| crystal | symmetry | method | result |
|---|---|---|---|
| La-Ni-Ir-Sn compound LaNiIrSn2 | P4/nmm, #129 | r2SCAN | dNN(Ni–Sn) 2.51 Å; dNN(Ir–Sn) 2.66 Å; dNN(La–Sn) 3.35 Å |
| Ca-Pd-Au compound CaPdAu11 | C2/m, #12 | r2SCAN | distance between nearest gold atoms 2.72 Å; dNN(Pd–Au) 2.74 Å; dNN(Ca–Au) 3.20 Å |
| NiAuZn6 | C2/m | r2SCAN | L* (CIELAB colour) 82; a* 4; CIE b* -3; C*ab 5 |
| VOF | Ama2 | HSE06 | calculated Eg 2.15 eV |
| Sr6Mn5O15 | R32 | r2SCAN+U | average Bader volume of Sr 16.3 Å³; average Bader volume of Mn 7.5 Å³; average Bader volume of O 13.3 Å³ |
| Y-Zn-Ga compound Y2Zn5Ga3 | P-4m2, #115 | r2SCAN | interband contribution to ε2 at 0.5 eV 41; interband contribution to ε2 at 0.75 eV 30; interband contribution to ε2 at 1 eV 21; interband contribution to ε2 at 1.25 eV 28; interband contribution to ε2 at 1.5 eV 25; interband contribution to ε2 at 2 eV 21 |
| paralaurionite (lead hydroxide chloride) | - | r2SCAN+rVV10 | C44 16.2 GPa; C55 16.6 GPa; C66 10.2 GPa; C15 -6.8 GPa; C25 -4.5 GPa; C35 -1.1 GPa |
| Sr4AsPBr2 | P2/m, #10 | r2SCAN+rVV10 | electron DOS mass mde 1.1 m0; effective DOS Nc (T = 300 K) 2.7e+19 cm^-3; energy distance from the lowest conduction band to the next 0.00 eV; hole effective mass 2.2 m0; hole density-of-states effective mass 3.1 m0; effective valence band density of states (300 K) 1.4e+20 cm^-3 |
| francium niobium chloride (FrNbCl6) | C2/c, #15 | r2SCAN+SOC | Eg (r2SCAN+SOC) 2.57 eV |
| GaPO3Se | P1, #1 | r2SCAN | C24 -4.8 GPa; C25 -0.2 GPa; C26 0.8 GPa; C34 10.7 GPa; C35 2.2 GPa; C36 2.7 GPa |
| matlockite-type barium fluoroiodide | - | r2SCAN+rVV10 shifted to the HSE06 gap | n(0) 1.91; clamped-ion dielectric permittivity ε(∞) 3.63; n at 589 nm 1.95; birefringence in the long-wavelength limit 0.018; birefringence (λ = 589 nm) 0.020; Abbe number Vd 31 |
| barium titanium oxide (Ba3Ti20O40) | C2/m, #12 | r2SCAN+U | electron band mass 12.00 m0 |
| Y2(SO4)3 (yttrium(III) sulfate) | C2/c, #15 | r2SCAN | VB1–VB2 splitting 0.00 eV |
| calcium vanadium fluoride (CaVF6) | P-1, #2 | r2SCAN+U | C11 23.4 GPa; C12 -12.5 GPa; C13 10.1 GPa; C22 23.7 GPa; C23 9.3 GPa; C33 43.8 GPa |
| Y-Pt-Cu compound YPt2Cu2 | I4/mmm, #139 | r2SCAN | interband contribution to ε2 at 3 eV 14; interband contribution to ε2 at 5 eV 6.6 |
| full-Heusler Co2FeAl | - | r2SCAN+SOC | orbital moment per Co atom (M ∥ a) 0.033 μB; orbital moment per Fe atom (M ∥ a) 0.037 μB |